According to r2SCAN+rVV10, the etch step (*O)SiF3 + HCl(g) → *OH + SiClF3(g) (HCl breaking the last Si-O back bond; once the site has reacted with 1 HF) on amorphous SiO2 with 4.1 F per nm² (at the Si that starts bonded to F at 1.56, F at 1.57, F at 1.57 and O at 1.61 Å, whose 1.61 Å bond breaks, 1.45 nm² cell) (remark: one patch of a glass that a learned potential made; one site of one small amorphous model; the surface is metastable, as it has a lower form; charges from the smooth valence density) has a Bader effective charge of the reacting O atom at the reaction's saddle point of -1.54 e, a Bader effective charge of the reacting Si atom at the reaction's saddle point of 3.24 e, a Bader effective charge of the reacting Cl atom at the reaction's saddle point of -0.63 e and a Bader effective charge of the reacting H atom at the reaction's saddle point of 0.60 e.